DFT results

With LDA, we obtain for ordered In₀.₇₅Ga₀.₂₅Se₀.₇₅S₀.₂₅ [P3m1, #156] ((0001) plane strained biaxially by -4.5%) a ΔE vs. the undeformed cell of 34.68 meV per atom and a mean in-plane stress (negative in compression) of -5.032 GPa.